Simulation summary

HSE06 gives an O vacancy with added 2 H near the interface of orthorhombic HfO2(100) on amorphous SiO2 (0.3 Å into the orthorhombic HfO2 from interface 1) (remark: one site in one model; this method missed its lab check) an isotropic Si-29 hyperfine coupling of the atom with the most spin (charge state +1) of -432.6 MHz.